When CdSnSe (R3m) is calculated with r²SCAN, the formation enthalpy is -0.02 eV per atom.